Computed values

compound, space group, functional, result
S3 U2 Y2, "R-3m, #166", r2SCAN meta-GGA, net magnetic moment μ 0.00 Bohr magnetons per atom
Ba1 F6 Ge1, "R-3m, #166", DFT (PBE), calculated density 2.43 g/cm³; formation energy ΔE_cp relative to the most competing phases 175 meV per atom; atomization energy per atom 4.47 eV/atom